First-principles data

At the r2SCAN+rVV10 level, the band of the bend of OH bonded to Mo (mixed with the bend of OH bonded to Si; one mode per cell) at the reacting site after the step O-MoCl4* + H2O → O-MoCl3(OH)* + HCl (earlier: MoCl5 binds at O-H and loses Cl as HCl) on α-cristobalite SiO2(101) with 4.9 single silanols per nm² (1.6 nm² cell) (remark: such values missed their lab check in r2SCAN+rVV10; the product may have lower forms) shows a harmonic frequency ω of 1178 cm-1 and a harmonic frequency of the deuterated isotopologue (D replacing H) of 848 cm-1. At the r2SCAN+rVV10 level, the band of the bend of SiH bonded to three Si (16 modes per cell) on 2×1-reconstructed (100) face of silicon with one hydrogen atom chemisorbed on every dimer atom (A_cell = 1.2 nm²) shows an intensity-weighted average harmonic wavenumber of 621 cm-1 and a harmonic frequency of the deuterated isotopologue (D replacing H) of 455 cm-1. At the RPBE at r2SCAN's lattice level, a vacancy of Si next to interstitial O in β-Si3N4 (P63/m) (charge +3, C1 symmetry, local vibrational mode: the only one, mostly of atoms other than the defect's O) shows a harmonic frequency ω of 1196 cm-1. According to HSE06 at r2SCAN's lattice, interstitial H in monoclinic HfO2 (P21/c) (charge +1, C1 symmetry, local vibrational mode: the highest of 2, mainly a stretch of O-H) has a harmonic frequency ω of 3551 cm-1. At the rev-vdW-DF2 level, the band of the bend of CH bonded to three Si (4 modes per cell) at the reacting site before the step H* + H* → H2(g) (at two neighbouring atoms of a step's edge (C-H and C-H); with very narrow terraces) on H-terminated 4H-SiC(0001) with bilayer steps (A_cell = 2.6 nm²) shows an intensity-weighted average harmonic wavenumber of 937 cm-1. At the r2SCAN+rVV10 level, the band of the O-H stretch of OH bonded to Ge (4 modes per cell) on (2×1)-reconstructed Ge(100) surface with each dimer capped by one OH and one H and all OH on the same side of the row (A_cell = 1.3 nm²) shows an intensity-weighted average harmonic wavenumber of 3758 cm-1, a Morse estimate of the anharmonic vibrational wave number of 3570 cm-1 and a harmonic frequency of the deuterated isotopologue (D replacing H) of 2736 cm-1.